{"formula": "an As vacancy near the interface of Al2O3 on In0.5Ga0.5As(110)", "case": "9.1 Å into the In0.5Ga0.5As from interface 2, the lower (110) face of In0.5Ga0.5As against Al2O3, at a site bonded to 2 Ga + 2 In", "xc": "r2SCAN", "remark": "one site in one model; one charge is only metastable; the same calculation in HSE06 missed its lab check", "thermodynamic charge transition level ε(+3/+2) referenced to the In0.5Ga0.5As valence band maximum [eV]": -0.24, "thermodynamic charge transition level ε(+3/+1) referenced to the In0.5Ga0.5As valence band maximum [eV]": -0.48, "thermodynamic charge transition level ε(+2/+1) referenced to the In0.5Ga0.5As valence band maximum [eV]": -0.72, "thermodynamic charge transition level ε(+1/0) referenced to the In0.5Ga0.5As valence band maximum [eV]": 0.54, "thermodynamic charge transition level ε(+1/-1) referenced to the In0.5Ga0.5As valence band maximum [eV]": 0.42, "thermodynamic charge transition level ε(0/-1) referenced to the In0.5Ga0.5As valence band maximum [eV]": 0.30}
{"formula": "pristine MgO (100) facet", "case": "surface Mg atom (bonded to 3 O, and to F of the adsorbate; 0.6 Å above the adsorbate-free surface's top heavy atom) beside reacted XeF2 (split into Xe (with no bond to the surface) and 2 × F (on Mg)), adsorbed at a surface density of 0.71 × 10¹⁴ per cm²", "xc": "PBEsol ΔSCF on r2SCAN+rVV10 geometries", "remark": "its lab check passed, but had no case like this; its calibration, in a metal, may not carry over; other products may be lower", "E_B(Mg 2p3/2) (adsorbate-free surface E_vac = 0, calibrated to one experimental line) [eV]": 54.22}
{"formula": "wurtzite GaN", "sg": "P63mc", "case": "interstitial Ag, charge +1, atom: Ag with 5 N at 2.06 to 2.55 Å and 5 Ga at 2.29 to 2.57 Å, part of the defect", "xc": "r2SCAN", "net Bader charge on Ag in the ground state [e]": 0.33}
{"formula": "H adatom on Rh(211) precovered with 5.6 O atoms per nm²", "case": "A = 1.07 nm²", "xc": "RPBE//rev-vdW-DF2", "remark": "the same calculation in rev-vdW-DF2 missed its lab check on clean surfaces; the search may have missed a lower arrangement of the layer", "ΔE_f (vs. H2(g)) [eV]": -0.26, "adsorption energy difference from the bare surface (positive if weaker) [eV]": 0.17}
{"formula": "H interstitial in amorphous In-Si-O (In:Si = 14:1)", "case": "E_F at the CBM, referenced to ½H2", "xc": "DD-PBE0", "remark": "a learned potential made the glass; the activation energy is too high, to judge by measurements on In-Ga-Zn oxides", "σ over samples of min E_f + E_m (long-range), charge +1 [eV]": 0.06}
{"formula": "polar Pca2₁ Hf0.5Zr0.5O2 with anion-site N at 3.12% and charge-compensating O vacancies at 1.56% of the O sites", "case": "Hf16Zr16O61N2 SQS (one configuration), (001) film strained biaxially by -2%, collective polarization reversal, anions crossing the cation planes, Pbcm-mediated", "xc": "HSE06 on r2SCAN+rVV10 geometries", "remark": "not checked against measurements", "ΔE_sw (switching barrier) [meV per formula unit]": 163.3}
{"formula": "hexagonal AlCTi2", "sg": "P6_3/mmc, #194", "case": "vacancy-assisted Fe migration, substitutional on the Al site, paired with V_Al", "xc": "optB86b-vdW on r2SCAN geometries", "remark": "the same calculation in r2SCAN missed its lab check; diffusion in real samples may be far faster", "Q with thermal equilibrium vacancies (relative to bulk Al) [eV]": 3.69}
{"formula": "α-cristobalite SiO2(101) with 4.9 single silanols per nm²", "case": "surface O atom (bonded to Si, and to Y of the adsorbate; accepting an H bond from O; 0.3 Å below the adsorbate-free surface's top heavy atom) beside the adsorbed product of the step O-H* + YCp3 → O-Y(C5H5)2* + CpH, coverage 0.61 per nm²", "xc": "r2SCAN ΔSCF on r2SCAN+rVV10 geometries", "remark": "its lab check passed, but had no case like this; the product may have lower forms", "E_B(O 1s) (adsorbate-free surface E_vac = 0, calibrated to one experimental line) [eV]": 535.82, "O 1s core-level shift with respect to the substrate line [eV]": -2.15, "initial-state contribution to the substrate-referenced oxygen 1s binding-energy shift [eV]": -1.43, "relaxation contribution to the O 1s chemical shift with respect to the substrate peak [eV]": -0.72}
{"formula": "W on Hf's site near the interface of amorphous HfO2 on amorphous SiO2", "case": "0.3 Å into the amorphous HfO2 from interface 2, at a site bonded to 7 O", "xc": "HSE06", "remark": "one site in one model; this method missed its lab check", "a_iso (183W, atom with the most spin, q = 0) [MHz]": -107.9}
{"formula": "pyridine adsorbed on bare InAs(110)", "case": "coverage 0.64 per nm², intact", "xc": "HSE06-D3//r2SCAN+rVV10", "remark": "the same calculation in r2SCAN+rVV10 missed its lab check", "adsorption energy (negative if bound) [eV]": -1.32}
{"formula": "rutile-type TiO2 with 1 substitutional Nd on the Ti sublattice and 1 interstitial H per 16-formula-unit cell", "case": "energetically most favorable arrangement found, stress-free (P1), referred to the ideal rutile cell with a ≤ b", "xc": "LDA", "remark": "the same calculation in r2SCAN+rVV10 missed its lab check; the rutile cell is partly reconstructed; the rutile cell can't hold a distortion that may lower it; the cell is polar, so this may be a frozen ferroelectric's response; undoped rutile TiO2 comes out much too soft", "frequency of the soft mode polarized along a [cm⁻¹]": 158, "soft-mode frequency along the b axis [cm⁻¹]": 58, "soft-mode wavenumber along c [cm⁻¹]": 86, "fraction of the a-axis ionic permittivity due to the soft mode": 0.10, "proportion of the ionic dielectric response along b arising from the soft phonon": 0.12, "c-axis soft-mode contribution normalized to the c-axis ionic dielectric constant": 0.20}
{"formula": "amorphous In-Ga-Zn oxide (In:Ga:Zn = 1:2:1)", "case": "O atom (neighbours Ga at 1.81 Å (which has 4 O), In at 2.01 Å (5 O), Zn at 2.48 Å (5 O)), defect-free, quenched sample 6, 1 eV broadening, energy scale calibrated to ZnO's measured peak", "xc": "r2SCAN with a full core hole", "remark": "not checked against measurements; a learned potential made the glass", "O K-edge σ_abs at peak 1 of 3 [Mb]": 0.87, "O K-edge XANES peak height (absolute cross section, 2nd of 3 peaks) [Mb]": 0.84, "O K-edge absorption cross section at the 3rd of 3 peaks [Mb]": 0.43}